{"compound": "CCHCH2CHCCHCH2CO adsorbed on Pt(111)", "method": "rev-vdW-DF2", "shortest bond from adsorbate C to surface Pt [Å]": 1.97, "longest C-C bond length within the adsorbate [Å]": 1.53, "C-O bond length within the adsorbate [Å]": 1.20}